## Pca2₁ HfO2 with Ba on 3.12% and Nb on 6.25% of the cation sites, σ = 0, single SQS configuration, Hf29Nb2BaO64
r²SCAN results
remark: not checked against measurements
Hill bulk modulus: 201 GPa
Hill shear modulus: 107 GPa

## monoclinic zirconia, point defect Rh_{Zr}, M_tot = 0 μ_B at q = -1, M_tot = 1 μ_B at q = -2
DD-r2SCAN results
remark: one charge is never the lowest (negative U); such values missed their lab check
vertical emission energy if radiative (electron capture at charge -1): 0.44 eV
vertical photoionization energy (electron release from charge -2): 3.11 eV

## gas-phase reaction SiBr2(CH3)2 → SiBr(CH2)(CH3) + HBr
transition-state theory on ωB97M(2)//PBE0-D3(BJ) with Lindemann falloff results
remark: the same calculation in ωB97M-V missed its lab check on main-group rates; the saddle lies below the separated products
log10 of the rate constant in s⁻¹ (300 °C, in 100 Pa of N2): -15.2

## the gas-phase reaction Re(CF3)(CO)5 → Re(CF3)(CO)4 + CO
a collision-limit estimate on r2SCAN-D4//PBE0-D3(BJ) results
remark: not checked against measurements
log10 of an upper bound on the high-pressure rate constant in s⁻¹ (200 °C): -1.9
log10 of an upper bound on the high-pressure rate constant in s⁻¹ (300 °C): 1.5
log10 of an upper bound on the high-pressure rate constant in s⁻¹ (400 °C): 3.9

## gas-phase dissociation Mo(NtBu)(OH)2⁺ → Mo(NtBu)(OH) + OH⁺
ωB97M-V//ωB97X-D3(BJ) results
remark: not checked against measurements
dissociation energy at 0 K: 10.45 eV

## carbon-for-sulfur substitution paired with a neighbouring sulfur vacancy within the same sulfur sublayer of free-standing 1L 2H-WS2
dielectric-dependent range-separated hybrid r2SCAN results
highest stable charge: 1 e
lowest stable charge: -2 e

## Hg2AsF6 (space group C2/m), r2SCAN cell and atomic positions, with b > c > a
LAK + Boltzmann transport with a constant mean free path results
remark: the same calculation in r2SCAN missed its lab check; without dispersion, so weakly bound layers or chains may lie too far apart; so anisotropic that a polycrystal's value can lie far from the mean; numerically unsure, as it hardly conducts in one direction
ordinary weak-field Hall coefficient at 295 K (negative if electron-like) (averaged over directions): 27.3 ×10⁻¹⁰ m³/C

## clean AlN(10-10), neutral Ga atom on Al's site, 1.23 nm² cell
r2SCAN+rVV10 results
Bader charge of the Ga atom (in the top atomic layer): 1.55 e
Bader charge of the Ga atom (in the second atomic layer): 1.67 e
Bader charge of the Ga atom (in the third atomic layer): 1.64 e
Bader charge of the Ga atom (in the fourth atomic layer): 1.66 e
Bader charge of the Ga atom (in the sixth atomic layer): 1.66 e

## CH2CCHCCH/NiSi(111) with mixed Ni/Si termination
detailed balance with unit sticking on RPBE//rev-vdW-DF2 results
remark: the same calculation in rev-vdW-DF2 missed its lab check on binding energies
log10 of the desorption rate constant in s⁻¹ (200 °C): -12.1
log10 of the desorption rate constant in s⁻¹ (300 °C): -6.5
log10 of the desorption rate constant in s⁻¹ (400 °C): -2.6

## F on O's site in amorphous InGaZnO4 (cooled at 3 K/ps), at an O site originally bonded to Ga at 1.87 Å, Zn at 2.06 Å, In at 2.12 Å
r²SCAN results
remark: a learned potential made the glass; not checked against measurements; one site in one model; includes a lasting rearrangement of the glass
transition level below conduction band (+1/-1): -0.96 eV

## Ir(MeCp)(chd) adsorbed on Ir(111) precovered with 3.7 NH per nm², 1.61 nm² cell, chd: 1,3-cyclohexadiene
optB88-vdW//rev-vdW-DF2 results
remark: the same calculation in rev-vdW-DF2 missed its lab check on clean surfaces; the search may have missed a lower arrangement of the layer
adsorption energy (negative if bound): -1.13 eV

## Sn-doped SiGe (F-43m, 8.7×10²⁰ cm⁻³, 3.7% of Si sites substituted), neutral dopants arranged periodically in an ordered alloy, fixed undoped r2SCAN cell, without spin-orbit interaction
TASK on r2SCAN geometries results
remark: not checked against measurements
band velocity relative to the undoped band's (corrected for the array's band folding, conduction band, at the level that one electron per dopant would reach): 1
spectral weight kept by the unfolded band (conduction band, at the level that one electron per dopant would reach): 99 %
share of the band on Sn (conduction band, at the level that one electron per dopant would reach): 1.6 %
share of the band on the replaced atom before doping (conduction band, at the level that one electron per dopant would reach): 1.7 %

## amorphous 2:2:1 indium-gallium-zinc oxide, O atom (bonded to 2 In, 1 Ga and 1 Zn; 3.95 Å from the defect) at interstitial H (charge -1; as a hydroxyl; nearest metals Zn at 2.5 Å, Ga at 2.5 Å, In at 2.8 Å, Zn at 2.8 Å and In at 3.0 Å)
HSE06 on r2SCAN geometries results
remark: such values missed their lab check; a learned potential made the glass; metals trap two of the electrons, and in HSE06 such forms are almost never as stable as charge +1
quadrupole coupling C_Q of ¹⁷O: -2.84 MHz

## a free-standing (100) film of 7 cation layers cut from body-centred tetragonal (P42/mnm) AlN, indexed on a 5.3 × 5.3 × 3.1 Å cell, bare
r2SCAN+rVV10 results
remark: not checked against measurements
spacing between cation layers 1 and 2 (counted from the surface, mean of both faces): 2.497 Å
spacing between cation layers 2 and 3 (counted from the surface, mean of both faces): 2.607 Å
spacing between cation layers 3 and 4 (counted from the surface, mean of both faces): 2.627 Å

## an isolated pair of neutral B and Ge atoms, lowest electronic state found, relative to the separate atoms
scalar-relativistic ωB97M-V results
remark: not checked against measurements
interaction energy (1.4 Å apart): 2.767 eV
interaction energy (1.5 Å apart): 0.583 eV
interaction energy (1.6 Å apart): -1.080 eV

## fluorinated β-Ga2O3(010), with 11.6 F per nm², ligand transfer F* + AlCl3 → Cl* + AlFCl2, which hands Cl to a top Ga atom (originally bonded to 3 F and 2 O), 1.37 nm² cell
r2SCAN+rVV10 results
remark: not checked against measurements; the surface is metastable, as it has a lower form
adsorption energy before reaction (negative if bound): -2.55 eV
reaction energy (from the separated reactants to the separated products): -0.62 eV
reaction energy (from the separated reactants to the adsorbed products, before desorption): -2.71 eV
desorption energy of the gaseous product: 2.09 eV

## a-Si3N4 with 4.3 NH2/nm² and 4.3 NH/nm², RuO4 adsorbed on a full inhibitor layer of 2,2,6,6-tetramethyl-3,5-heptanedione (enol) (bound by Hthd + NH2* → C11H19O2* + NH3; 1.7 per nm²), 1.16 nm² surface unit cell
HSE06-D3(BJ)//r2SCAN+rVV10 results
remark: not checked against measurements; its electronic state is in doubt; one patch of a glass that a learned potential made; the slab has a lower form
molecular adsorption energy (negative if bound): -0.38 eV

## TiSi2 (space group Fddd), free-standing 0.41 nm thick (010) film, with a the shortest axis and c the longest, 6 atomic layers, both faces Si-terminated and cut 0.72 Å above the next Ti layer, 300 K, current along [10-1]
r²SCAN results
remark: not checked against measurements; partly reconstructed from the ideal cut; very sensitive to the Fermi level
ballistic conductance per width (Fermi level shifted by -0.2 eV): 2.32 G₀/nm
ballistic conductance per width (Fermi level shifted by -0.1 eV): 1.98 G₀/nm
ballistic conductance per width (Fermi level shifted by +0.1 eV): 0.945 G₀/nm
ballistic conductance per width (Fermi level shifted by +0.2 eV): 1.29 G₀/nm

## initially bare monoclinic HfO2(-111), after replacing 6.9 O per nm² by 2 Br each, reaction O(surface) + Br2(g) → 2 Br(surface) + 1/2 O2(g), 1.31 nm² cell
rev-vdW-DF2//r2SCAN+rVV10 results
remark: not checked against measurements; a rebuilt layer, which a real surface needn't reach
mean reaction energy (from zero up to this coverage): 1.06 eV

## gaseous GaH(NMe2)2, name: bis(dimethylamido)hydridogallium
ωB97X-D3(BJ) results
zero-point energy: 4.682 eV

## amorphous HfO2 layer between (001)-oriented TiN electrodes with an additional 5.2 oxygen atoms per square nanometre, Ti atom (bonded to 1 O at 2.00 Å and 5 N at 2.07 to 2.21 Å; 2.5 Å from the defect's centre; in the electrode's outer plane) at interstitial H (2.4 Å into the amorphous HfO2 from the electrode's outer plane) in a stack
LAK ΔSCF on r2SCAN geometries results
remark: atoms' shifts narrowly missed their lab check; one small model of the interface; the stack has a lower, rebuilt form
core-level Ti 2p binding-energy shift (relative to the same atom without the defect): 0.02 eV

## tantalum disilicide (space group P6_222), vacancy-mediated copper diffusion, Ta sublattice, paired with V_Ta, rich limits at the elemental references or the onset of spontaneous vacancy formation, other compounds not considered
r²SCAN results
remark: this method missed its lab check; an upper bound; diffusion in real samples may be far faster
activation energy of diffusion with equilibrium vacancies (Ta-rich): 8.69 eV
activation energy of diffusion with equilibrium vacancies (Si-rich): 7.31 eV

## tantalum (space group Im-3m), point defect Pb_{Ta}
r²SCAN results
relaxation volume (216-site supercell): 5.4 Å³
distance from the defect atom to the nearest Ta atom: 2.97 Å
Bader charge of the Pb defect atom: -0.90 e

## amorphous indium-zinc oxide (1:1 In:Zn), O atom (bonded to 3 In and 1 Zn; 3.34 Å from the defect) at an O vacancy (charge 0; the missing O was bonded to 1 In and 3 Zn; nearest metals In at 1.5 Å, Zn at 1.7 Å, Zn at 2.4 Å, Zn at 2.4 Å and In at 3.4 Å)
r²SCAN results
remark: such values missed their lab check; a learned potential made the glass
quadrupole coupling C_Q of ¹⁷O: 2.08 MHz
field-gradient asymmetry η: 0.63

## BPSG dielectric containing three boron and two phosphorus atoms per 14 silicon atoms (represented by Si28B6P4O75), reaction P=O + NH3 → P(NH2)-OH of one molecule with one P=O bond, at one 1.46 Å bond picked for a low product, with the attacked P bonded to 4 O, and the double bond's O to 1 P
transition-state theory on r2SCAN+rVV10 results
remark: not checked against measurements; the glass is a bond-switching model; other bonds change too; no tunnelling or back reaction
log10 of the rate per bond in s⁻¹ (in equilibrium with the gas at 1 bar, 400 °C): -11.2
log10 of the rate per bond in s⁻¹ (in equilibrium with the gas at 1 bar, 900 °C): -3.7

## the reaction cyclo[CH2CH2CH2CH2CH2CH2CH2CH2]* → cyclo[CH2CH2CH2CH2CH2CH2CH2CH]* + H* on Al-terminated θ-CuAl2(001)
harmonic transition-state theory on optB88-vdW//rev-vdW-DF2 results
remark: the same calculation in rev-vdW-DF2 missed its lab check on barriers
log10 of the forward rate constant in s⁻¹ (200 °C): -1.8
log10 of the forward rate constant in s⁻¹ (300 °C): 0.7
log10 of the forward rate constant in s⁻¹ (400 °C): 2.5
log10 of the backward rate constant in s⁻¹ (300 °C, per site at unit coverages): 2.7
log10 of the reaction probability per collision from the gas (300 °C): -10.1

## gas-phase dissociation GeH2Me → GeH2 + CH3
ωB97M-V//ωB97X-D3(BJ) results
remark: not checked against measurements
bond dissociation energy at 0 K: 2.09 eV

## C2H2 on Si-terminated Mo5Si3(110)
detailed balance with unit sticking on RPBE//rev-vdW-DF2 results
remark: the same calculation in rev-vdW-DF2 missed its lab check on binding energies
log10 of the desorption rate constant in s⁻¹ (200 °C): -3.9
log10 of the desorption rate constant in s⁻¹ (300 °C): -0.2
log10 of the desorption rate constant in s⁻¹ (400 °C): 2.3

## gaseous NbCl4(SMe), name: tetrachloro(methanethiolato)niobium
r2SCAN-D4//ωB97X-D3(BJ) results
remark: not checked against measurements
vertical ionization energy: 9.49 eV
adiabatic ionization energy: 8.70 eV
vertical electron affinity: 2.41 eV
adiabatic electron affinity: 2.85 eV
anion vertical detachment energy: 2.96 eV

## iron (space group Im-3m), cleavage through a sheet of Sn on Fe sites in the (110) plane, 4.55 Sn atoms/nm² (1 per 4 primitive surface cells), charge-neutral supercell, cleaved between atomic layers 1.97 Å apart
GGA-PBEsol results
rigid separation energy (at a rigid opening of 0.25 Å): 0.392 J/m²
rigid separation energy (at a rigid opening of 0.45 Å): 1.001 J/m²
rigid separation energy (at a rigid opening of 0.53 Å): 1.267 J/m²
rigid separation energy (at a rigid opening of 0.65 Å): 1.664 J/m²
rigid separation energy (at a rigid opening of 0.9 Å): 2.427 J/m²
rigid separation energy (at a rigid opening of 1.4 Å): 3.523 J/m²

## titanium (space group P6_3/mmc), point defect Cu_{Ti}
optB86b-vdW on r2SCAN geometries results
remark: not checked against measurements
solution energy (against bulk Cu): 0.11 eV

## reaction Ru(acac)2(CO)2* → Ru(acac)(CO)2* + acac* on Ru(0001) precovered with 7.5 H per nm², 1.59 nm² cell, acac: acetylacetonate
rev-vdW-DF2 results
remark: this method missed its lab check on clean surfaces' barriers; any barrier to entering the layer is left out; the saddle is mainly another motion than the bond's breaking
energy of the transition state relative to the gas-phase reactant: -1.91 eV